Computed values

## Si₃N₄/Al₀.₂₅Ga₀.₇₅N structure with polar interfaces, N atom (bonded to 1 Al at 1.89 Å and 3 Ga at 1.95 to 1.96 Å; 5.9 Å into the Al0.25Ga0.75N from the interface at the N face (000-1) of Al0.25Ga0.75N) in a stack
HSE06 ΔSCF results
remark: atoms' shifts narrowly missed their lab check; one small model of the interface
N 1s core-level shift with respect to the mean binding energy in the Al₀.₂₅Ga₀.₇₅N interior: -0.01 eV

## (0001) surface of β-Si₃N₄ with NH₂ and NH coverages of 6.0 and 6.0 nm⁻², N atom (in C3H9AlNO; bonded to 2 H and Al) of the adsorbed product of the step N-AlMe(OiPr)* + NH3 → N-Al(NH2)(OiPr)* + CH4 (earlier: AlMe2(OiPr) monomer binds at N-H and loses Me as CH4), at a coverage of 0.67/nm²
PBEsol ΔSCF on r2SCAN+rVV10 geometries results
remark: not checked against measurements; the product may have lower forms
shift in N 1s core ionisation energy relative to nitrogen attached to 3 H in NH₃ gas: -3.98 eV

## pristine rhodium (111) substrate, N atom (bonded to 2 H, and to 2 Rh of the surface) of intact adsorbed NH2, at a coverage of 1.01/nm²
r2SCAN ΔSCF on r2SCAN+rVV10 geometries results
remark: not checked against measurements
XPS chemical shift of N 1s vs. N bonded to 3 H in NH₃(g) (adsorbate-free surface work function added): -2.32 eV
nitrogen 1s chemical shift (initial-state part, relative to nitrogen bonded to 3 H in NH₃ vapour, after adding the work function of the surface without adsorbates): 2.47 eV
core-hole screening part of ΔEB(N 1s) relative to N coordinated by 3 H in NH₃(g), with the adsorbate-free work function Φ added: -4.79 eV

## clean monoclinic ZrO₂(-111) surface, N atom (in C6H18HfN3; bonded to 2 C and Hf, and to Zr of the surface; one of 2 alike) of the adsorbed product of the step Hf(NMe2)4 → Hf(NMe2)3* + NMe2*, at a coverage of 0.75/nm²
HSE06 ΔSCF on r2SCAN+rVV10 geometries results
remark: not checked against measurements; the product may have lower forms
N 1s binding energy minus that of N bonded to 2 C and one Hf in Hf(NMe2)4 gas: 0.10 eV

## gallium mononitride, Ga vacancy defect neighboring F on the N site (VGa–FN), charge -1, atom: N with 3 Ga at 1.85 to 1.86 Å, 2.1 Å from the defect
HSE06 ΔSCF on r2SCAN geometries results
remark: such values missed their lab check
N 1s BE shift vs. pristine crystal: -1.93 eV

## Ru(0001)-(2×2) with 0.25 ML of O in hcp sites, N atom (bonded to 2 C and Sn, and to Ru of the surface; one of 2 alike) of intact adsorbed Sn(NMe2)4, at a coverage of 0.99/nm²
r2SCAN ΔSCF on r2SCAN+rVV10 geometries results
remark: not checked against measurements; at best metastable, as a reacted form is lower; a bond of the surface opens
Fermi-referenced nitrogen 1s binding energy plus the adsorbate-free surface's work function, minus the 1s binding energy of nitrogen bonded to 2 C and Sn in gaseous Sn(NMe2)4: -0.87 eV
N 1s initial-state CLS (vs. N bonded to 2 C and Sn in gas-phase TDMASn, adsorbate-free surface work function added): 1.77 eV
final-state (screening) part of the N 1s shift (relative to N bonded to 2 C and Sn in gaseous Sn(NMe2)4, after adding the adsorbate-free surface's work function): -2.64 eV

## bare RuAl(110) surface, N atom (in C2CoNO3; bonded to O and Co, and to Ru of the surface) of reacted Co(CO)3(NO) (split into C2CoNO3 (on Al and Ru) and CO (on Ru)), at a coverage of 1.00/nm²
r2SCAN ΔSCF on r2SCAN+rVV10 geometries results
remark: not checked against measurements; other products may be lower
N 1s CLS with the bare substrate's work function added, vs. gaseous Co(CO)₃(NO) (N site bonded to O and Co): -3.80 eV
initial-state part of the N 1s shift (relative to N bonded to O and Co in gaseous Co(CO)3(NO), after adding the adsorbate-free surface's work function): -0.77 eV
final-state (screening) part of the N 1s shift (relative to N bonded to O and Co in gaseous Co(CO)3(NO), after adding the adsorbate-free surface's work function): -3.03 eV

## silanol-terminated SiO₂ (α-cristobalite, (101) face) with 4.9 single ≡Si–OH sites per nm², N atom (in C6H19AlN3; bonded to 2 C and Al; accepting an H bond from O) of reacted Al(NMe2)3 (turned into C6H19AlN3 (with H from the slab, on O)), at a coverage of 0.61/nm²
r2SCAN ΔSCF on r2SCAN+rVV10 geometries results
remark: not checked against measurements; other products may be lower
N 1s CLS (reference: N bonded to 2 C and Al in gas-phase Al(N(CH3)2)3): 0.44 eV
initial-state part of the N 1s shift (relative to N bonded to 2 C and Al in gaseous Al(NMe2)3): 1.03 eV
final-state (screening) part of the N 1s shift (relative to N bonded to 2 C and Al in gaseous Al(NMe2)3): -0.59 eV

## SiO₂-on-Si₃N₄ structure, N atom (bonded to 3 Si at 1.71 to 1.78 Å; 3.4 Å from the defect's centre; 3.7 Å into the amorphous Si3N4 from the interface) at an N vacancy (charge -3; 5.8 Å into the amorphous Si3N4 from the interface) in a stack
HSE06 ΔSCF results
remark: atoms' shifts narrowly missed their lab check; one small model of the interface; atoms move off their sites; not converged with the cell's size
N 1s BE shift (reference: mean peak position inside the amorphous Si₃N₄, defect absent): -1.70 eV

## elemental silicon, N interstitial neighboring Te at a substitutional site (Nᵢ–Te_Si), charge +1, atom: N with 3 Si at 1.71 to 1.76 Å, part of the defect
HSE06 ΔSCF on r2SCAN geometries results
remark: such values missed their lab check; one k-point can split like atoms by about 0.3 eV
N 1s core-level binding energy shift relative to substitutional N on the Si site in charge state -1: -0.23 eV

## (110) surface of molybdenum with a 2×1 superstructure of oxygen in threefold hollows at half-monolayer coverage, N atom (bonded to 2 C and Hf, and to Mo of the surface) of intact adsorbed Hf(NMe2)4, at a coverage of 0.89/nm²
r2SCAN ΔSCF on r2SCAN+rVV10 geometries results
remark: not checked against measurements; partly dissociated, with a bond stretched by over 18%; at best metastable, as a reacted form is lower
binding-energy shift ΔEB of the N 1s level from that of N bound to 2 C and Hf in gaseous Hf[N(CH3)2]4 after addition of the adsorbate-free surface's work function φ: 0.32 eV
N 1s core-level shift in the initial-state approximation, referenced to N bonded to 2 C and Hf in gaseous tetrakis(dimethylamido)hafnium and vacuum-aligned by adding the adsorbate-free surface's work function: 2.45 eV
final-state (screening) part of the N 1s shift (relative to N bonded to 2 C and Hf in gaseous Hf(NMe2)4, after adding the adsorbate-free surface's work function): -2.13 eV

## amorphous InGaZnO4 with 6.9 OH per nm², N atom (bonded to 2 C and Zr, and to Ga of the surface; N-C 1.47 Å, N-Zr 2.35 Å, N-surface Ga 2.16 Å) of intact adsorbed ZrCp(NMe2)3, coverage 0.86 per nm²
HSE06 ΔSCF on r2SCAN+rVV10 geometries results
remark: not checked against measurements; one small patch, and a learned potential made the glass; the surface is metastable, as it has a lower form; at best metastable, as a reacted form is lower
ΔBE(N 1s) relative to N bound to 2 C and Zr in CpZr(NMe2)3 vapor: 0.33 eV

## hydroxylated α-Al2O3(0001), with 15.3 bridging OH per nm², N atom (in C4H12NSi; bonded to H, C and Si; accepting an H bond from O) of the adsorbed product of the step O-H* + SiH2(NHtBu)2 → O-SiH2(NHtBu)* + tBuNH2, coverage 0.73 per nm²
HSE06 ΔSCF on r2SCAN+rVV10 geometries results
remark: not checked against measurements; the product may have lower forms
core-level N 1s binding-energy shift (relative to N bonded to H, C and Si in gaseous SiH2(NHtBu)2): -0.85 eV

## bare NiAl(110) surface, N atom (bonded to 2 H, and to Al and Ni of the surface) of intact adsorbed NH2, at a coverage of 1.08/nm²
r2SCAN ΔSCF on r2SCAN+rVV10 geometries results
remark: not checked against measurements
XPS chemical shift of N 1s vs. N bonded to 3 H in NH₃(g) (adsorbate-free surface work function added): -2.69 eV
nitrogen 1s chemical shift (initial-state part, relative to nitrogen bonded to 3 H in NH₃ vapour, after adding the work function of the surface without adsorbates): 1.56 eV
core-hole screening part of ΔEB(N 1s) relative to N coordinated by 3 H in NH₃(g), with the adsorbate-free work function Φ added: -4.25 eV

## aluminium nitride, H interstitial neighboring Ga on the Al site (Hᵢ–Ga_Al), charge +1, atom: N with 1 H at 1.01 Å, 2 Al at 1.89 Å and 1 Ga at 1.95 Å, 1.0 Å from the defect
r2SCAN ΔSCF results
remark: such values missed their lab check
N 1s BE shift vs. pristine crystal: 1.61 eV
N 1s BE shift due to initial-state effects, relative to the perfect lattice: 1.44 eV
final-state term of the N 1s CLS (referenced to the defect-free bulk): 0.17 eV

## bare monoclinic HfO2(-111), N atom (bonded to 2 H and C, and to Hf of the surface; donating an H bond to O) of intact adsorbed aniline, coverage 0.76 per nm²
HSE06 ΔSCF on r2SCAN+rVV10 geometries results
remark: not checked against measurements
N 1s core-level shift with respect to N bound to 2 H and C in gaseous aniline: 0.19 eV

## Si₃N₄ on (111)-oriented Si, N atom (bonded to 1 H at 1.01 Å and 2 Si at 1.69 to 1.76 Å; 1.1 Å into the amorphous Si3N4 from the interface) in a stack
r2SCAN ΔSCF on HSE06 geometries results
remark: atoms' shifts narrowly missed their lab check; one small model of the interface
N 1s binding energy shift relative to the average inside the amorphous Si₃N₄: 0.19 eV

## CoSi₂(111) (bare, Si-Co-Si termination), N atom (bonded to 2 C and Zr, and to Si of the surface; one of 3 alike) of intact adsorbed Zr(NEtMe)4, at a coverage of 0.91/nm²
r2SCAN ΔSCF on r2SCAN+rVV10 geometries results
remark: not checked against measurements
core-level N 1s binding-energy shift (relative to N bonded to 2 C and Zr in gaseous Zr(NEtMe)4, after adding the adsorbate-free surface's work function): 1.41 eV
initial-state part of the N 1s shift (relative to N bonded to 2 C and Zr in gaseous Zr(NEtMe)4, after adding the adsorbate-free surface's work function): 3.43 eV
final-state (screening) part of the N 1s shift (relative to N bonded to 2 C and Zr in gaseous Zr(NEtMe)4, after adding the adsorbate-free surface's work function): -2.02 eV

## BN [F-43m], O on N's site next to a vacancy of N, charge 0, atom: N with 4 B at 1.51 to 1.56 Å, 4.7 Å from the defect
PBEsol ΔSCF on r2SCAN geometries results
remark: such values missed their lab check
N 1s BE shift vs. pristine crystal: -0.44 eV